{"compound": "Si2GeO6", "space_group": "C222", "method": "LAK", "remark": "doubtful: it includes the strain energy of another functional's geometry", "ΔH_mix relative to SiO2 (P6222) and GeO2 (P6222) [meV/atom]": 4.818}